Calculated properties

HSE06 gives the Ca₂In₃(100) surface in Fdd2, orthorhombic (5.4 Å film) a vacuum work function of 3.39 eV.

PBEsol+DMFT predicts that a Nb atom occupying a Ti lattice site in In₂Rh₃Ti in P4/mmm, tetragonal (1 in 4) has a largest paramagnetic-state d-shell local moment at long times of 0.114 Bohr magnetons and a largest instantaneous d-shell magnetic moment of 1.675 Bohr magnetons.